At the r2SCAN shifted to the HSE06 gap level, CsNaC2 (Pbcm, #57) shows a refractive index na at 589 nm of 1.82, a refractive index n along [010] at λ = 589 nm of 1.74 and a refractive index n in the crystallographic c direction at λ = 589 nm of 1.69.
At the r2SCAN+U+rVV10 shifted to the HSE06 gap level, PbCd2MnCl8 (P2/m, #10) shows a principal refractive index at 589 nm (40° from a) of 1.95, an index of refraction at 589 nm for light polarized 39° from the c-axis of 1.97 and a refractive index n along [010] at λ = 589 nm of 2.01.
At the r2SCAN shifted to the HSE06 gap level, RbK2AmV2O8 (P-3m1, #164) shows an ordinary refractive index at 589 nm of 1.88 and a refractive index n in the crystallographic c direction at λ = 589 nm of 1.87.
According to r2SCAN shifted to the HSE06 gap, Na6WO6 (R-3, #148) has an ordinary refractive index at 589 nm of 1.84 and a refractive index n in the crystallographic c direction at λ = 589 nm of 1.89.
At the r2SCAN+rVV10 shifted to the HSE06 gap level, K2Dy2PaS6 (C2/m, #12) shows a refractive index along c* at a wavelength of 589 nm of 2.08, a refractive index na at 589 nm of 2.59 and a refractive index n along [010] at λ = 589 nm of 2.59.
According to r2SCAN shifted to the HSE06 gap, CuZrF6 (copper(II) hexafluorozirconate) (P-1, #2) has a principal refractive index at 589 nm (48° from a) of 1.46, an index of refraction at 589 nm for light polarized 17° from the c-axis of 1.48 and a principal refractive index at 589 nm (46° from a) of 1.49.
At the r2SCAN shifted to the HSE06 gap + SOC level, Li3YI6 (lithium yttrium iodide) (C2, #5) shows a n(589 nm) nearly ⊥ ab of 2.10, a principal refractive index at 589 nm (5° from a) of 2.11 and a refractive index n along [010] at λ = 589 nm of 2.11.
According to r2SCAN+rVV10 shifted to the HSE06 gap, KDyS2 (R-3m) has an ordinary refractive index at 589 nm of 2.29 and a refractive index n in the crystallographic c direction at λ = 589 nm of 2.16.
At the r2SCAN+rVV10 shifted to the HSE06 gap level, CsRbSiTe3 (C2/m) shows a refractive index n along [010] at λ = 589 nm of 2.26, a principal refractive index at 589 nm (6° from a) of 2.45 and a n(589 nm) nearly ⊥ ab of 2.52.
According to r2SCAN shifted to the HSE06 gap + SOC, W2MoTe4Se2 (P3m1, #156) has an ordinary refractive index at 589 nm of 4.48 and a refractive index n in the crystallographic c direction at λ = 589 nm of 3.58.
According to r2SCAN+U shifted to the HSE06 gap, Sr3LaCo4O12 (Pm) has an index of refraction at 6° to the b-axis for a wavelength of 589 nm of 2.38, an index of refraction at 589 nm for light polarized 8° from the c-axis of 2.44 and a 589 nm index of refraction with vibration direction approximately normal to (100) of 2.73.
At the r2SCAN shifted to the HSE06 gap level, InCr5Se8 (Cm) shows an index of refraction at 589 nm for light polarized 17° from the c-axis of 3.09, a refractive index n along [010] at λ = 589 nm of 3.51 and a principal refractive index at 589 nm (32° from a) of 3.99.
According to r2SCAN+rVV10 shifted to the HSE06 gap, BN2H7 (Pbcn, #60) has a refractive index na at 589 nm of 1.61, a refractive index n along [010] at λ = 589 nm of 1.62 and a refractive index n in the crystallographic c direction at λ = 589 nm of 1.57.
According to r2SCAN+U shifted to the HSE06 gap, Mn2FeTaO6 (R3, #146) has an ordinary refractive index at 589 nm of 2.38 and a refractive index n in the crystallographic c direction at λ = 589 nm of 2.29.
At the r2SCAN+rVV10 shifted to the HSE06 gap level, Tl2InNpI6 (R3, #146) shows an ordinary refractive index at 589 nm of 2.20 and a refractive index n in the crystallographic c direction at λ = 589 nm of 2.18.
According to r2SCAN+U+rVV10 shifted to the HSE06 gap, NiPd(NH3)4(C2O4)2·4H2O (I222) has a refractive index na at 589 nm of 1.56, a refractive index n along [010] at λ = 589 nm of 1.53 and a refractive index n in the crystallographic c direction at λ = 589 nm of 1.71.
At the r2SCAN+U shifted to the HSE06 gap level, Mg6ZnFeO8 (P4/mmm, #123) shows an ordinary refractive index at 589 nm of 1.85 and a refractive index n in the crystallographic c direction at λ = 589 nm of 1.83.
At the r2SCAN shifted to the HSE06 gap level, LiO3 (Imm2) shows a refractive index na at 589 nm of 2.02, a refractive index n along [010] at λ = 589 nm of 2.20 and a refractive index n in the crystallographic c direction at λ = 589 nm of 1.56.
According to r2SCAN shifted to the HSE06 gap, K2ReH9 (P-62m) has an ordinary refractive index at 589 nm of 1.74 and a refractive index n in the crystallographic c direction at λ = 589 nm of 1.73.
According to r2SCAN+rVV10 shifted to the HSE06 gap, BiGaTe3 (P21/m, #11) has an index of refraction at 589 nm for light polarized 20° from the c-axis of 3.94, a principal refractive index at 589 nm (22° from a) of 4.48 and a refractive index n along [010] at λ = 589 nm of 4.53.
According to r2SCAN+U shifted to the HSE06 gap, CaCoSnO4 (Imma, #74) has a refractive index na at 589 nm of 1.90, a refractive index n along [010] at λ = 589 nm of 1.94 and a refractive index n in the crystallographic c direction at λ = 589 nm of 1.92.
At the r2SCAN+rVV10 shifted to the HSE06 gap level, C12H12BN8O4PbRe (P-1, #2) shows a principal refractive index at 589 nm (51° from a) of 1.82, an index of refraction at 47° to the b-axis for a wavelength of 589 nm of 1.85 and a principal refractive index at 589 nm (43° from a) of 1.91.
According to r2SCAN+rVV10 shifted to the HSE06 gap, C2H14B2N2 (P21/c) has a principal refractive index at 589 nm (23° from a) of 1.54, a refractive index n along [010] at λ = 589 nm of 1.55 and an index of refraction at 589 nm for light polarized 29° from the c-axis of 1.56.
At the r2SCAN shifted to the HSE06 gap level, LaCrS3 (Pnma) shows a refractive index na at 589 nm of 3.74, a refractive index n along [010] at λ = 589 nm of 3.88 and a refractive index n in the crystallographic c direction at λ = 589 nm of 3.50.